Relaxed structures from a DFT study of Ni substituting for Ir at the Σ3 (112)[1-10] symmetric tilt grain boundary in CsCl-type IrAl

They can include metastable forms and reference structures, such as a clean host or a free molecule. Learned potentials proposed many of the starting structures, and made any amorphous part.

A periodic cell (Al80Ir79Ni), relaxed in r2SCAN with the first 24 atoms held:
160
Lattice="8.4672 5.1851 0 -8.4672 5.1851 0 0 0 24.7844" pbc="T T T"
Ir -2.117 1.778 0
Ir 2.117 1.778 0
Al -6.35 4.373 0
Al -2.117 4.373 0
Al 2.117 4.373 0
Al 6.35 4.373 0
Ir -2.117 6.963 0
Ir 2.117 6.963 0
Al 0 0.901 1.334
Al -4.234 6.087 1.334
Al 0 6.087 1.334
Al 4.234 6.087 1.334
Ir -4.233 3.48 1.367
Ir 0 3.48 1.367
Ir 4.233 3.48 1.367
Ir 0 8.665 1.367
Al 0 0.901 23.45
Ir -4.233 3.48 23.418
Ir 0 3.48 23.418
Ir 4.233 3.48 23.418
Al -4.234 6.087 23.45
Al 0 6.087 23.45
Al 4.234 6.087 23.45
Ir 0 8.665 23.418
Al -2.116 2.598 2.497
Al 2.117 2.596 2.497
Ir -6.351 5.197 2.527
Ir -2.118 5.197 2.527
Ir 2.116 5.196 2.526
Ir 6.35 5.197 2.527
Al -2.117 7.782 2.497
Al 2.117 7.782 2.497
Al -0.001 4.324 3.75
Al 4.233 4.325 3.749
Al -0.001 9.509 3.75
Ir 0.001 1.728 3.78
Al -4.234 4.325 3.752
Ir -4.234 6.913 3.781
Ir -0.002 6.913 3.78
Ir 4.233 6.914 3.778
Ir -2.116 3.449 4.982
Ir 2.118 3.45 4.983
Al -6.349 6.039 4.976
Al -2.119 6.039 4.976
Al 2.117 6.04 4.971
Al 6.35 6.04 4.971
Ir -2.118 8.635 4.983
Ir 2.115 8.634 4.983
Al 0.005 2.578 6.203
Ir -4.234 5.169 6.204
Ir 0.001 5.172 6.199
Ir 4.234 5.171 6.199
Al -4.233 7.763 6.208
Al -0.005 7.762 6.203
Al 4.234 7.764 6.201
Ir -0.001 10.357 6.2
Ir -2.115 1.708 7.419
Ir 2.125 1.706 7.424
Al -6.356 4.303 7.436
Al -2.111 4.303 7.435
Al 2.121 4.303 7.437
Al 6.347 4.303 7.437
Ir -2.124 6.89 7.424
Ir 2.117 6.893 7.419
Ir -4.232 3.432 8.616
Ir 0.015 3.425 8.615
Ir 4.234 3.432 8.642
Ir -0.014 8.609 8.615
Al 0.001 0.832 8.654
Al -4.234 6.032 8.681
Al 0.001 6.017 8.654
Al 4.234 6.023 8.656
Al -2.113 2.57 9.901
Al 2.158 2.552 9.935
Ir -6.345 5.154 9.871
Ir -2.121 5.156 9.872
Ir 2.124 5.157 9.877
Ir 6.345 5.157 9.876
Al -2.159 7.739 9.937
Al 2.113 7.754 9.9
Ir 0.008 1.7 11.024
Al -4.236 4.296 11.05
Ni -4.234 6.82 10.96
Ir -0.008 6.885 11.024
Ir 4.234 6.876 11.031
Al 4.234 4.189 11.074
Al -0.011 4.283 11.052
Al 0.008 9.468 11.052
Ir -2.134 3.406 12.387
Ir 2.04 3.436 12.393
Al -6.3 6.022 12.363
Al -2.167 6.024 12.363
Al 2.115 6.004 12.391
Al 6.353 6.004 12.392
Ir -2.052 8.624 12.394
Ir 2.115 8.59 12.386
Al -4.235 4.3 13.71
Al -0.01 4.308 13.718
Al 4.235 4.274 13.718
Ir -4.234 6.884 13.706
Al 0.007 9.493 13.717
Ir 0.001 1.723 13.757
Ir 0 6.907 13.757
Ir 4.235 6.897 13.758
Al -2.115 2.594 14.881
Al 2.127 2.595 14.864
Ir -6.353 5.181 14.903
Ir -2.113 5.181 14.903
Ir 2.121 5.182 14.916
Ir 6.349 5.183 14.918
Al -2.126 7.78 14.864
Al 2.117 7.779 14.88
Al 0 0.864 16.131
Al 0.003 6.049 16.131
Al -4.233 6.058 16.107
Al 4.235 6.052 16.135
Ir -4.233 3.464 16.162
Ir 0.003 3.46 16.165
Ir 4.235 3.466 16.161
Ir -0.001 8.644 16.165
Al -6.351 4.331 17.348
Al -2.115 4.331 17.348
Ir -2.116 1.736 17.37
Ir 2.12 1.733 17.359
Al 2.118 4.33 17.352
Al 6.351 4.33 17.352
Ir -2.119 6.918 17.359
Ir 2.118 6.921 17.368
Ir 0.001 0.008 18.584
Al -4.233 2.603 18.583
Al 0.002 2.601 18.582
Al 4.234 2.601 18.58
Ir -4.233 5.195 18.578
Ir 0 5.194 18.584
Ir 4.234 5.194 18.588
Al -0.001 7.785 18.581
Ir -2.117 3.47 19.804
Ir 2.117 3.468 19.802
Al -6.349 6.057 19.81
Al -2.118 6.057 19.811
Al 2.117 6.058 19.814
Al 6.351 6.058 19.815
Ir -2.117 8.652 19.802
Ir 2.117 8.654 19.803
Ir 0.001 1.74 21.004
Al -4.234 4.337 21.034
Al 0 4.336 21.036
Al 4.233 4.336 21.037
Ir -4.234 6.925 21.003
Ir 0 6.925 21.004
Ir 4.234 6.927 21.006
Al 0 9.521 21.036
Al -2.116 2.605 22.288
Al 2.117 2.604 22.288
Ir -6.35 5.204 22.258
Ir -2.117 5.205 22.259
Ir 2.117 5.204 22.259
Ir 6.351 5.204 22.259
Al -2.117 7.789 22.288
Al 2.117 7.79 22.288

A periodic cell (Al80Ir79Ni, net moment 0.5 μB), relaxed in r2SCAN with the first 24 atoms held:
160
Lattice="8.4672 5.1851 0 -8.4672 5.1851 0 0 0 24.7844" pbc="T T T"
Ir -2.117 1.778 0
Ir 2.117 1.778 0
Al -6.35 4.373 0
Al -2.117 4.373 0
Al 2.117 4.373 0
Al 6.35 4.373 0
Ir -2.117 6.963 0
Ir 2.117 6.963 0
Al 0 0.901 1.334
Al -4.234 6.087 1.334
Al 0 6.087 1.334
Al 4.234 6.087 1.334
Ir -4.233 3.48 1.367
Ir 0 3.48 1.367
Ir 4.233 3.48 1.367
Ir 0 8.665 1.367
Al 0 0.901 23.45
Ir -4.233 3.48 23.418
Ir 0 3.48 23.418
Ir 4.233 3.48 23.418
Al -4.234 6.087 23.45
Al 0 6.087 23.45
Al 4.234 6.087 23.45
Ir 0 8.665 23.418
Al -2.117 2.603 2.495
Al 2.117 2.6 2.497
Ir -6.352 5.199 2.526
Ir -2.117 5.208 2.516
Ir 2.118 5.199 2.526
Ir 6.349 5.2 2.525
Al -2.117 7.788 2.502
Al 2.117 7.785 2.497
Al -4.233 4.332 3.746
Al -0.001 4.332 3.746
Ir -0.001 1.733 3.778
Al 4.236 4.328 3.752
Ir -4.237 6.918 3.78
Ir 0.003 6.918 3.78
Ir 4.234 6.918 3.778
Al -0.004 9.513 3.752
Ir -2.117 3.471 4.962
Ir 2.115 3.457 4.981
Al -6.356 6.045 4.974
Al 2.122 6.045 4.974
Al 6.35 6.049 4.97
Al -2.117 6.052 4.969
Ir -2.117 8.642 4.987
Ir 2.118 8.642 4.98
Al -0.004 2.588 6.197
Ir -4.235 5.181 6.199
Ir 0.002 5.181 6.2
Ir 4.242 5.176 6.202
Al -4.239 7.771 6.205
Al 0.005 7.771 6.205
Al 4.239 7.773 6.197
Ir -0.008 10.36 6.201
Ir -2.116 1.731 7.404
Ir 2.099 1.708 7.417
Al -6.353 4.311 7.431
Al -2.116 4.321 7.427
Al 2.12 4.31 7.431
Ir -2.116 6.91 7.418
Ir 2.136 6.895 7.417
Al 6.35 4.337 7.479
Ir -4.23 3.444 8.618
Ir -0.002 3.445 8.618
Ir 4.234 3.443 8.619
Al -4.238 6.035 8.648
Al 0.007 6.035 8.648
Ir -0.001 8.63 8.619
Al -0.051 0.834 8.671
Al 4.286 6.018 8.67
Al -2.115 2.535 9.889
Al 2.117 2.586 9.898
Ir -6.36 5.171 9.871
Ir -2.115 5.171 9.869
Ir 2.129 5.172 9.871
Ni 6.351 5.154 9.876
Al -2.117 7.808 9.898
Al 2.117 7.771 9.898
Ir -0.002 1.716 11.025
Al 4.284 4.309 11.039
Ir -4.231 6.901 11.022
Ir -0.002 6.901 11.022
Ir 4.237 6.899 11.025
Al -0.052 9.496 11.041
Al -4.239 4.293 11.053
Al 0.005 4.292 11.053
Ir -2.124 3.401 12.387
Ir 2.155 3.424 12.391
Al -6.35 6.007 12.388
Al -2.116 5.993 12.385
Al 2.118 6.007 12.388
Al 6.353 5.979 12.35
Ir -2.12 8.59 12.417
Ir 2.069 8.608 12.391
Al -4.243 4.283 13.719
Al 0.01 4.283 13.718
Al 4.24 4.285 13.714
Ir 4.237 6.893 13.75
Al -0.006 9.471 13.715
Ir 0 1.708 13.75
Ir -4.233 6.886 13.757
Ir 0.002 6.887 13.757
Al -2.115 2.583 14.877
Al 2.119 2.585 14.878
Ir -6.355 5.17 14.916
Ir -2.115 5.164 14.91
Ir 2.124 5.171 14.916
Ir 6.352 5.171 14.909
Al -2.116 7.764 14.889
Al 2.118 7.77 14.877
Al 0.001 0.852 16.132
Al -4.234 6.036 16.132
Al 0.003 6.036 16.133
Al 4.236 6.037 16.132
Ir -4.233 3.447 16.164
Ir 0.003 3.448 16.164
Ir 4.236 3.447 16.166
Ir 0 8.632 16.166
Ir -2.115 1.723 17.364
Ir 2.117 1.724 17.367
Al -6.35 4.319 17.354
Al -2.116 4.318 17.352
Al 2.119 4.32 17.354
Al 6.351 4.318 17.352
Ir -2.116 6.905 17.367
Ir 2.119 6.909 17.368
Al -4.233 2.591 18.585
Al 0.001 2.591 18.585
Ir -4.233 5.183 18.585
Ir 0.001 5.183 18.585
Ir 4.235 5.184 18.585
Al -4.233 7.776 18.584
Al 0.001 7.776 18.585
Ir 0 10.369 18.585
Ir -2.117 3.46 19.803
Ir 2.118 3.46 19.804
Al -6.35 6.049 19.815
Al -2.116 6.048 19.816
Al 2.118 6.049 19.815
Al 6.351 6.049 19.815
Ir -2.116 8.645 19.804
Ir 2.117 8.646 19.805
Ir 0 1.735 21.005
Al -4.234 4.33 21.037
Al 0 4.33 21.037
Al 4.233 4.33 21.037
Ir -4.233 6.919 21.005
Ir 0 6.919 21.005
Ir 4.234 6.919 21.005
Al 0 9.515 21.037
Al -2.116 2.601 22.289
Al 2.117 2.601 22.289
Ir -6.35 5.201 22.259
Ir -2.117 5.2 22.259
Ir 2.117 5.201 22.259
Ir 6.35 5.201 22.259
Al -2.117 7.785 22.29
Al 2.117 7.786 22.289

A periodic cell (Al80Ir79Ni), relaxed in r2SCAN with the first 24 atoms held:
160
Lattice="8.4672 5.1851 0 -8.4672 5.1851 0 0 0 24.7844" pbc="T T T"
Ir -2.117 1.778 0
Ir 2.117 1.778 0
Al -6.35 4.373 0
Al -2.117 4.373 0
Al 2.117 4.373 0
Al 6.35 4.373 0
Ir -2.117 6.963 0
Ir 2.117 6.963 0
Al 0 0.901 1.334
Al -4.234 6.087 1.334
Al 0 6.087 1.334
Al 4.234 6.087 1.334
Ir -4.233 3.48 1.367
Ir 0 3.48 1.367
Ir 4.233 3.48 1.367
Ir 0 8.665 1.367
Al 0 0.901 23.45
Ir -4.233 3.48 23.418
Ir 0 3.48 23.418
Ir 4.233 3.48 23.418
Al -4.234 6.087 23.45
Al 0 6.087 23.45
Al 4.234 6.087 23.45
Ir 0 8.665 23.418
Al -2.116 2.602 2.495
Al 2.117 2.601 2.495
Ir -6.351 5.201 2.524
Ir -2.117 5.203 2.523
Ir 2.116 5.201 2.524
Ir 6.35 5.202 2.524
Al -2.117 7.786 2.494
Al 2.117 7.786 2.495
Al -4.234 4.332 3.747
Al 0 4.332 3.747
Al 4.233 4.331 3.746
Al -0.001 9.516 3.746
Ir 0 1.735 3.778
Ir -4.234 6.92 3.778
Ir 0 6.92 3.779
Ir 4.233 6.92 3.778
Ir -2.117 3.463 4.975
Ir 2.118 3.459 4.979
Al -6.35 6.049 4.968
Al -2.117 6.049 4.97
Al 2.117 6.049 4.968
Al 6.351 6.051 4.967
Ir -2.117 8.645 4.978
Ir 2.116 8.645 4.979
Al -4.233 2.592 6.198
Al 0 2.592 6.198
Ir -4.236 5.182 6.198
Ir 0.003 5.182 6.198
Ir 4.235 5.184 6.196
Ir 8.467 5.184 6.196
Al -4.231 7.775 6.199
Al -0.001 7.774 6.199
Ir -2.115 1.725 7.412
Ir 2.118 1.722 7.417
Al -6.353 4.317 7.431
Al -2.116 4.32 7.43
Al 2.121 4.317 7.431
Al 6.351 4.32 7.429
Ir -2.116 6.904 7.417
Ir 2.118 6.907 7.417
Al -0.003 0.85 8.649
Ir -4.232 3.447 8.619
Ir 0.001 3.447 8.619
Ir 4.243 3.447 8.61
Al 4.24 6.035 8.649
Ir -0.007 8.631 8.61
Al -4.234 6.035 8.652
Al 0.003 6.036 8.652
Al -2.116 2.581 9.902
Al 2.12 2.576 9.9
Ir -6.358 5.158 9.87
Ir -2.115 5.17 9.874
Ir 2.127 5.159 9.871
Ir 6.352 5.154 9.892
Al -2.117 7.778 9.933
Al 2.116 7.761 9.901
Ir 0.001 1.698 11.027
Ir -4.221 6.904 11.014
Ir -0.012 6.905 11.016
Ir 4.234 6.882 11.027
Al -4.236 4.286 11.061
Al 0.001 4.286 11.061
Al 4.242 4.27 11.052
Al -0.008 9.457 11.052
Ir -2.122 3.407 12.393
Ir 2.122 3.415 12.392
Al -6.33 6.002 12.393
Al -2.116 6.042 12.393
Al 2.1 6.003 12.394
Al 6.352 5.977 12.393
Ni -2.123 8.598 12.394
Ir 2.097 8.6 12.392
Al -4.235 4.286 13.726
Al 0.002 4.286 13.726
Al 4.242 4.27 13.735
Al -0.008 9.457 13.735
Ir 0.003 1.698 13.758
Ir -4.22 6.904 13.771
Ir -0.011 6.905 13.77
Ir 4.235 6.882 13.759
Al -2.115 2.581 14.884
Al 2.121 2.576 14.885
Ir -6.357 5.159 14.916
Ir -2.114 5.17 14.912
Ir 2.127 5.159 14.915
Ir 6.352 5.154 14.894
Al -2.116 7.778 14.853
Al 2.116 7.762 14.885
Al -0.003 0.85 16.137
Al -4.233 6.036 16.134
Al 0.003 6.036 16.134
Al 4.24 6.035 16.137
Ir -4.232 3.447 16.167
Ir 0.002 3.447 16.167
Ir 4.243 3.447 16.176
Ir -0.007 8.632 16.176
Ir -2.115 1.725 17.373
Ir 2.118 1.722 17.368
Al -6.352 4.317 17.355
Al -2.115 4.32 17.355
Al 2.121 4.317 17.355
Al 6.352 4.32 17.356
Ir -2.115 6.904 17.369
Ir 2.118 6.907 17.368
Al -4.232 2.592 18.587
Al 0.001 2.592 18.587
Ir -8.467 5.184 18.589
Ir -4.235 5.182 18.587
Ir 0.003 5.182 18.587
Ir 4.235 5.184 18.589
Al -4.231 7.775 18.587
Al -0.001 7.774 18.587
Ir -2.116 3.463 19.809
Ir 2.118 3.459 19.806
Al -6.35 6.049 19.817
Al -2.116 6.049 19.814
Al 2.118 6.048 19.817
Al 6.351 6.05 19.818
Ir -2.117 8.645 19.807
Ir 2.116 8.645 19.806
Ir 0.001 1.735 21.007
Al -4.234 4.331 21.038
Al 0 4.331 21.038
Al 4.233 4.33 21.038
Ir -4.233 6.919 21.006
Ir 0.001 6.919 21.006
Ir 4.234 6.92 21.007
Al 0 9.515 21.038
Al -2.116 2.602 22.29
Al 2.117 2.601 22.29
Ir -6.35 5.201 22.261
Ir -2.117 5.203 22.262
Ir 2.117 5.201 22.261
Ir 6.35 5.201 22.261
Al -2.117 7.786 22.29
Al 2.117 7.786 22.29

A slab (Al80Ir79Ni), relaxed in r2SCAN with the first 24 atoms held:
160
Lattice="8.4672 5.1851 0 -8.4672 5.1851 0 0 0 36.31" pbc="T T F"
Al -0.002 0.932 17.431
Ir -4.236 3.514 17.407
Ir -0.002 3.514 17.407
Ir 4.231 3.514 17.407
Al -4.236 6.117 17.431
Al -0.002 6.117 17.431
Al 4.231 6.117 17.431
Ir -0.002 8.699 17.407
Ir -2.119 1.817 18.763
Ir 2.114 1.817 18.763
Al -6.353 4.407 18.77
Al -2.119 4.407 18.77
Al 2.114 4.407 18.77
Al 6.348 4.407 18.77
Ir -2.119 7.002 18.763
Ir 2.114 7.002 18.763
Al -0.002 0.924 20.101
Ir -4.236 3.503 20.126
Ir -0.002 3.503 20.126
Ir 4.231 3.503 20.126
Al -4.236 6.109 20.101
Al -0.002 6.109 20.101
Al 4.231 6.109 20.101
Ir -0.002 8.688 20.126
Al -6.35 5.966 6.5
Al -2.117 5.966 6.5
Al 2.117 5.966 6.5
Al 6.351 5.966 6.5
Ir -2.118 3.37 6.652
Ir 2.115 3.37 6.652
Ir -2.118 8.555 6.652
Ir 2.115 8.555 6.652
Al -4.236 4.299 7.505
Al -0.003 4.299 7.505
Al 4.231 4.299 7.505
Al -0.003 9.484 7.505
Ir 0 1.658 7.676
Ir -4.234 6.843 7.675
Ir 0 6.843 7.675
Ir 4.233 6.843 7.676
Al -2.12 2.575 8.923
Al 2.114 2.575 8.923
Al -2.12 7.76 8.923
Al 2.114 7.76 8.923
Ir -6.354 5.171 8.963
Ir -2.121 5.171 8.963
Ir 2.113 5.171 8.963
Ir 6.346 5.171 8.963
Al -0.004 0.876 10.071
Al -4.237 6.061 10.071
Al -0.004 6.061 10.071
Al 4.23 6.061 10.071
Ir -4.238 3.475 10.155
Ir -0.004 3.475 10.155
Ir 4.229 3.475 10.155
Ir -0.004 8.66 10.155
Al -6.354 4.333 11.349
Al -2.12 4.333 11.349
Al 2.113 4.333 11.349
Al 6.347 4.333 11.349
Ir -2.121 1.738 11.372
Ir 2.112 1.738 11.372
Ir -2.121 6.923 11.372
Ir 2.112 6.923 11.372
Ir -0.004 0.031 12.587
Al -4.237 2.62 12.553
Al -0.004 2.62 12.553
Al 4.23 2.62 12.553
Ir -4.238 5.216 12.587
Ir -0.004 5.216 12.587
Ir 4.229 5.216 12.587
Al -0.004 7.805 12.553
Ir -2.121 3.487 13.798
Ir 2.113 3.487 13.798
Al -6.354 6.077 13.802
Al -2.12 6.077 13.802
Al 2.113 6.077 13.802
Al 6.347 6.077 13.802
Ir -2.121 8.672 13.798
Ir 2.113 8.672 13.798
Ir -0.003 1.771 14.999
Al -4.237 4.363 15.018
Al -0.003 4.363 15.018
Al 4.23 4.363 15.018
Ir -4.237 6.956 14.999
Ir -0.003 6.956 14.999
Ir 4.23 6.956 14.999
Al -0.003 9.548 15.018
Ir -6.353 5.231 16.248
Ir -2.12 5.231 16.248
Ir 2.114 5.231 16.248
Ir 6.348 5.231 16.248
Al -2.12 2.633 16.272
Al 2.114 2.633 16.272
Al -2.119 7.818 16.272
Al 2.114 7.818 16.272
Al -2.119 2.626 21.268
Al 2.114 2.627 21.27
Ir -6.354 5.228 21.279
Ir -2.119 5.228 21.278
Ir 2.114 5.227 21.28
Ir 6.347 5.227 21.28
Al -2.12 7.812 21.27
Al 2.114 7.811 21.269
Ir -0.004 1.755 22.534
Al -4.237 4.349 22.508
Al 4.23 4.349 22.513
Al -0.003 4.351 22.513
Ir -4.237 6.939 22.534
Ir -0.004 6.94 22.534
Ir 4.23 6.938 22.533
Al -0.004 9.535 22.513
Ir -2.121 3.486 23.722
Ir 2.113 3.488 23.726
Al -6.355 6.071 23.747
Al -2.119 6.071 23.747
Ir -2.122 8.673 23.727
Ir 2.112 8.671 23.723
Al 2.113 6.071 23.75
Al 6.347 6.071 23.75
Ir -0.004 0.004 24.945
Ir -4.238 5.184 24.936
Ir -0.005 5.189 24.945
Al -4.237 2.597 24.962
Al -0.004 2.602 24.967
Al 4.23 2.602 24.967
Ir 4.229 5.184 24.951
Al -0.003 7.787 24.967
Ir -2.122 1.742 26.162
Ir 2.112 1.744 26.155
Al -6.356 4.332 26.239
Al -2.118 4.331 26.239
Al 2.117 4.33 26.243
Al 6.343 4.33 26.243
Ir -2.122 6.929 26.155
Ir 2.113 6.927 26.162
Ir -4.238 3.437 27.34
Al -0.004 0.848 27.388
Ir -0.007 3.447 27.351
Ir 4.229 3.404 27.38
Al -4.237 6.011 27.364
Al -0.003 6.033 27.387
Al 4.23 6.024 27.393
Ir -0.001 8.632 27.351
Ir 2.115 5.103 28.643
Ir 6.349 5.101 28.643
Ir -6.32 5.152 28.638
Ir -2.15 5.153 28.637
Al -2.119 2.581 28.807
Al 2.12 2.56 28.809
Al -2.126 7.743 28.808
Al 2.115 7.766 28.806
Ni -4.236 6.809 29.522
Ir -0.008 1.651 29.656
Ir 0.006 6.836 29.656
Ir 4.232 6.858 29.658
Al -0.02 4.247 29.809
Al -4.235 4.274 29.766
Al 4.231 4.292 29.771
Al 0.015 9.431 29.808

A slab (Al80Ir79Ni), relaxed in r2SCAN with the first 24 atoms held:
160
Lattice="8.4672 5.1851 0 -8.4672 5.1851 0 0 0 36.31" pbc="T T F"
Al -0.002 0.932 17.431
Ir -4.236 3.514 17.407
Ir -0.002 3.514 17.407
Ir 4.231 3.514 17.407
Al -4.236 6.117 17.431
Al -0.002 6.117 17.431
Al 4.231 6.117 17.431
Ir -0.002 8.699 17.407
Ir -2.119 1.817 18.763
Ir 2.114 1.817 18.763
Al -6.353 4.407 18.77
Al -2.119 4.407 18.77
Al 2.114 4.407 18.77
Al 6.348 4.407 18.77
Ir -2.119 7.002 18.763
Ir 2.114 7.002 18.763
Al -0.002 0.924 20.101
Ir -4.236 3.503 20.126
Ir -0.002 3.503 20.126
Ir 4.231 3.503 20.126
Al -4.236 6.109 20.101
Al -0.002 6.109 20.101
Al 4.231 6.109 20.101
Ir -0.002 8.688 20.126
Al -6.339 5.968 6.515
Al -2.129 5.969 6.515
Al 2.112 5.966 6.508
Al 6.355 5.966 6.507
Ir -2.165 3.33 6.657
Ir 2.132 3.39 6.66
Ir 2.163 8.516 6.657
Ir -2.132 8.575 6.659
Al -0.024 4.276 7.477
Al 4.232 4.31 7.542
Al 0.02 9.461 7.478
Al -4.236 4.276 7.561
Ir 0.002 1.649 7.677
Ir -4.234 6.84 7.683
Ir -0.004 6.832 7.677
Ni 4.233 6.849 7.729
Al -2.144 2.568 8.92
Al 2.11 2.575 8.925
Al -2.115 7.761 8.925
Al 2.138 7.754 8.919
Ir -6.355 5.165 8.965
Ir -2.119 5.165 8.966
Ir 2.134 5.187 8.956
Ir 6.326 5.188 8.956
Al -0.007 0.873 10.069
Al -4.237 6.062 10.077
Al 0.001 6.058 10.069
Al 4.23 6.071 10.067
Ir -4.237 3.464 10.155
Ir -0.009 3.471 10.151
Ir 4.23 3.479 10.155
Ir 0.001 8.657 10.15
Al 2.112 4.331 11.346
Al 6.35 4.331 11.346
Ir -2.123 1.734 11.372
Ir 2.112 1.737 11.371
Al -6.352 4.332 11.352
Al -2.121 4.332 11.352
Ir -2.119 6.923 11.37
Ir 2.116 6.919 11.372
Ir -0.005 0.029 12.584
Al -4.237 2.619 12.558
Al -0.004 2.618 12.55
Al 4.23 2.619 12.554
Ir -4.237 5.218 12.591
Ir -0.003 5.214 12.584
Ir 4.23 5.213 12.588
Al -0.002 7.804 12.55
Ir -2.119 3.485 13.797
Ir 2.112 3.486 13.797
Al -6.354 6.077 13.803
Al -2.12 6.077 13.803
Al 2.114 6.075 13.802
Al 6.347 6.075 13.802
Ir -2.119 8.671 13.797
Ir 2.112 8.67 13.797
Ir -0.004 1.769 14.998
Al -4.237 4.363 15.018
Al -0.003 4.362 15.017
Al 4.231 4.362 15.017
Ir -4.237 6.957 15.002
Ir -0.003 6.954 14.998
Ir 4.23 6.955 15
Al -0.004 9.547 15.017
Ir -6.354 5.23 16.247
Ir -2.119 5.23 16.247
Ir 2.114 5.231 16.248
Ir 6.348 5.231 16.248
Al -2.119 2.632 16.272
Al 2.114 2.633 16.271
Al -2.119 7.818 16.271
Al 2.114 7.817 16.271
Al -2.12 2.627 21.269
Al 2.114 2.627 21.269
Ir -6.353 5.228 21.278
Ir -2.119 5.228 21.278
Ir 2.114 5.228 21.278
Ir 6.348 5.228 21.278
Al -2.119 7.812 21.269
Al 2.114 7.811 21.269
Ir -0.003 1.754 22.534
Al -4.237 4.35 22.512
Al 4.23 4.35 22.512
Al -0.003 4.35 22.512
Ir -4.237 6.939 22.534
Ir -0.003 6.939 22.534
Ir 4.23 6.939 22.534
Al -0.003 9.535 22.512
Ir -2.121 3.487 23.723
Ir 2.112 3.487 23.723
Al -6.354 6.07 23.748
Al -2.12 6.07 23.748
Al 2.114 6.07 23.748
Al 6.347 6.07 23.748
Ir -2.121 8.672 23.723
Ir 2.112 8.672 23.723
Ir -4.238 5.186 24.945
Ir -0.004 5.186 24.944
Ir 4.229 5.186 24.944
Ir 8.463 5.186 24.944
Al -4.237 2.6 24.966
Al -0.003 2.6 24.966
Al 4.23 2.6 24.966
Al -0.003 7.785 24.966
Ir -2.121 1.741 26.157
Ir 2.113 1.741 26.157
Al -6.354 4.328 26.24
Al -2.12 4.328 26.24
Al 2.113 4.328 26.24
Al 6.347 4.328 26.24
Ir -2.121 6.926 26.157
Ir 2.113 6.926 26.157
Al -0.003 0.839 27.388
Ir -4.237 3.436 27.351
Ir -0.004 3.436 27.351
Ir 4.23 3.436 27.351
Al -4.236 6.024 27.388
Al -0.003 6.024 27.388
Al 4.231 6.024 27.388
Ir -0.004 8.621 27.351
Ir -6.35 5.107 28.639
Ir -2.116 5.107 28.639
Ir 2.117 5.107 28.639
Ir 6.351 5.107 28.639
Al -2.119 2.563 28.804
Al 2.115 2.563 28.804
Al -2.119 7.748 28.804
Al 2.115 7.748 28.804
Ir -0.001 1.633 29.66
Ir -4.234 6.818 29.66
Ir -0.001 6.818 29.66
Ir 4.233 6.818 29.66
Al -4.233 4.229 29.813
Al 0.001 4.229 29.813
Al 4.234 4.229 29.813
Al 0.001 9.414 29.813
